Q: What does HSE06 give for substitutional samarium on the barium site (Sm_Ba) in Ba2TiO4 (barium orthotitanate) (P21/c, No. 14) (Wyckoff position 4e at (0.03, -0.0, 0.3)) (remark: 4f levels left out)?
A: The charge-state transition level (0/+) referenced to the VBM is 5.00 eV and the donor ionization energy (0/+) is 0.77 eV.